Computed values

| Compound | Case | Theory | Remark | Maximum total ionisation cross section by electron impact [Å²] | Electron energy E_max at peak ionization cross section [eV] |
|---|---|---|---|---|---|
| gaseous Mo(CO)4(CNMe) | name: tetracarbonyl(methyl isocyanide)molybdenum | binary-encounter-Bethe (BEB) theory on Hartree-Fock orbitals with an ωB97M-V threshold | not checked against measurements; Hartree-Fock's electronic state may differ from DFT's | 22.4 | 84 |
| gaseous CoCl2 | name: cobalt dichloride | binary-encounter-Bethe (BEB) theory on Hartree-Fock orbitals with an ωB97M-V threshold | not checked against measurements; Hartree-Fock's electronic state may differ from DFT's | 9.03 | 74 |